First-principles data

crystal; space group; theory; net magnetic moment [μB per atom]
Mn3Cu; C2/m; DFT-r2SCAN; 0.00
hexagonal LaRh3Zn2; P6/mmm; DFT-r2SCAN; 0.00